crystal & symmetry & system & functional & work function Φ [eV] \\
\hline
ordered Sc$_{0.5}$In$_{0.5}$N & C2/m & (010) facet, 8.0 Å film & RPBE & 3.99 \\